crystal & symmetry & case & functional & result \\
\hline
Zr$_{2}$As & I4/mmm, No. 139 & at 8 GPa & SevenNet-l3i5 (machine-learned potential) & lowest optical phonon at the zone centre (negative if imaginary) 102.8 cm⁻¹ \\
AuSn2 & R-3m & - & r2SCAN & lowest optical phonon at the zone centre (negative if imaginary) 89.17 cm⁻¹ \\
ZrPt$_{2}$Cu & I4/mmm, No. 139 & on the lattice of TiPt2Cu & SevenNet-0 (machine-learned potential) & lowest optical phonon at the zone centre (negative if imaginary) 120.2 cm⁻¹ \\
CuNb$_{2}$Sb$_{3}$ & P$\bar{4}$m2, No. 115 & +1.5% uniaxial strain along [001] & r2SCAN & lowest optical phonon at the zone centre (negative if imaginary) 89.06 cm⁻¹ \\
SrPb$_{2}$Br$_{5}$Cl & Cm, No. 8 & - & r2SCAN & lowest optical phonon at the zone centre (negative if imaginary) 17.83 cm⁻¹; mean electronic relative permittivity 3.841; long-wavelength refractive index (mean over directions) 1.960 \\
Ti2WNbRu4 & P4/mmm & - & MACE-MPA-0 (machine-learned potential) & lowest optical phonon at the zone centre (negative if imaginary) 76.41 cm⁻¹ \\
Sn$_{3}$ZnO$_{4}$ & Amm2, No. 38 & -3% biaxial strain in the (001) plane, other dimensions held & r2SCAN+D3(BJ) & lowest optical phonon at the zone centre (negative if imaginary) 78.42 cm⁻¹ \\
GaGeP & P3m1 & +1.5% shear strain between [0001] and [11-20] & PET-OMat-S (machine-learned potential) & lowest optical phonon at the zone centre (negative if imaginary) 60.25 cm⁻¹ \\
Nb2Ag & I4/mmm & - & AM05 & lowest optical phonon at the zone centre (negative if imaginary) 113.0 cm⁻¹ \\
V$_{6}$RhSi & Pm$\bar{3}$, No. 200 & - & PET-OMat-S (machine-learned potential) & lowest optical phonon at the zone centre (negative if imaginary) 157.3 cm⁻¹ \\
Hf$_{5}$ZrO$_{6}$ & P$\bar{6}$, No. 174 & +1.5% shear strain between [1-100] and [0001] & PBEsol & lowest optical phonon at the zone centre (negative if imaginary) 129.6 cm⁻¹ \\
Na$_{6}$OS$_{2}$ & P$\bar{3}$m1, No. 164 & - & HSE06 & lowest optical phonon at the zone centre (negative if imaginary) -82.98 cm⁻¹ \\
stannite-type CuMn2InSe4 & I-42m & -0.75% biaxial strain in the (001) plane & HSE06 & lowest optical phonon at the zone centre (negative if imaginary) 59.16 cm⁻¹ \\
OsNi$_{5}$ & Cmmm, No. 65 & - & HSE06 & lowest optical phonon at the zone centre (negative if imaginary) 137.9 cm⁻¹ \\
monoclinic ZnAg$_2$GeS$_3$Se & Cm, #8 & - & r2SCAN & lowest optical phonon at the zone centre (negative if imaginary) 43.16 cm⁻¹ \\
BaTiMnSb2O & Pmmm & - & PBEsol & lowest optical phonon at the zone centre (negative if imaginary) 73.22 cm⁻¹ \\
Pt$_{4}$AlGa$_{3}$Ge$_{4}$ & P$\bar{4}$3m, No. 215 & +2% uniaxial strain along [001], other dimensions held & PBEsol & lowest optical phonon at the zone centre (negative if imaginary) 80.32 cm⁻¹ \\
Ti$_{2}$GeN & R$\bar{3}$m, No. 166 & - & HSE06 & lowest optical phonon at the zone centre (negative if imaginary) 116.7 cm⁻¹ \\
NbTaV & Imma & - & MACE-MPA-0 (machine-learned potential) & lowest optical phonon at the zone centre (negative if imaginary) 88.38 cm⁻¹ \\
B20 nickel monosilicide & P2$_{1}$3, No. 198 & -3% biaxial strain in the (001) plane, other dimensions held & MACE-MPA-0 (machine-learned potential) & lowest optical phonon at the zone centre (negative if imaginary) 153.8 cm⁻¹ \\
SiGe & R$\bar{3}$m, No. 166 & +2% biaxial strain in the (11-20) plane & Tersoff (force field) & lowest optical phonon at the zone centre (negative if imaginary) 83.96 cm⁻¹ \\
Ge$_{2}$SeTe & R3m, No. 160 & +3% uniaxial strain along [1-100], other dimensions held & rVV10 & lowest optical phonon at the zone centre (negative if imaginary) 40.43 cm⁻¹ \\
Rb$_{2}$CdF$_{2}$I$_{2}$ & I4/mmm, No. 139 & - & r2SCAN & lowest optical phonon at the zone centre (negative if imaginary) 38.88 cm⁻¹; mean electronic relative permittivity 3.103; long-wavelength refractive index (mean over directions) 1.761; birefringence (extraordinary less ordinary index) 0.140 \\
tetragonal TlNa$_2$PSe$_4$ & #121 & - & r2SCAN & lowest optical phonon at the zone centre (negative if imaginary) 24.38 cm⁻¹; mean electronic relative permittivity 5.255; long-wavelength refractive index (mean over directions) 2.292; birefringence (extraordinary less ordinary index) 0.151 \\